DFT results

β-brass (CuZn) [Pm-3m, cubic] | DFT (PBE) (remark: doubtful) | average band velocity magnitude at EF: 13.44 10⁵ m/s